First-principles data

DFT (PBEsol) predicts that triclinic PbCuAsO₄ (P1̄, #2) ((001) plane strained biaxially by -0.75%) (remark: without LO-TO splitting) has a highest Γ-point phonon frequency of 796 cm-1.

vdW-DF-cx predicts that rhombohedral ZnHg₂MgS₄ (R3m, #160) (remark: doubtful: it includes the strain energy of another functional's geometry) has a ΔHf of -0.68 eV per atom.

AM05 predicts that δ-Ni₂Al₃ has a ΔHf of -0.59 eV per atom. When it is measured, the formation enthalpy is -67.5 kcal/mol (298 K).

HSE06 hybrid DFT predicts that rhombohedral IrCdF₆ (R3̄, #148) (remark: without LO-TO splitting) has a highest Γ-point phonon frequency of 651 cm-1.

WC predicts that tetragonal Al₄CuNi₃ (P4/mmm, #123) has a D(E) averaged from about 0.2 eV below to about 0.2 eV above EF of 0.314 states/eV per atom.

SCAN+rVV10 predicts that Ga3As2Sb (P3m1) (on the lattice of Al3As2Sb) has a calculated band gap of 0.00 eV.

r2SCAN meta-GGA predicts that trigonal Pb₄SiGe₃ (P3m1, #156) (-2.25% biaxial strain parallel to (101̄0), zero out-of-plane strain) has a mean NN distance of 2.615 Å, a minimum first-shell distance around Ge of 2.394 Å and a distance from germanium to the furthest atom in its first coordination sphere of 2.714 Å.

r2SCAN+D3(BJ) gives MgSnO3 (P21/m) (+1.5% biaxial strain in the (001) plane) an energy relative to the unstrained structure of 2.634 meV atom⁻¹ and a direction-averaged in-plane stress σip (positive for tension) of 2.052 GPa.

r2SCAN meta-GGA gives tetragonal Mo₂Ta (P4/nmm, #129) a phonon-limited basal-plane resistivity at room temperature of 4.597 uOhm cm, a phonon-limited resistivity along the c axis at room temperature of 7.034 uOhm cm, an electron-phonon coupling parameter of 0.208 and an electronic mean free path at room temperature of 21.02 nm.

r2SCAN0 gives RbZnSbCl6 (P312) a calculated lowest direct band-gap energy E_dir of 5.231 eV.

rVV10 gives monoclinic Al₂S₂ClBr (Cm, #8) ((010) plane strained biaxially by -1.2%) a wavenumber of the lowest-lying optical phonon at the Brillouin zone centre (negative if imaginary) of 55.09 cm-1.

DFT-LDA gives monoclinic PtSn₂S₃Se₃ (Cm, #8) (under an applied pressure of 1 GPa) (remark: doubtful: it relaxed to a cell whose proportions differ from the given one's by over 8%) an atomic volume of 21.1 Å³/atom.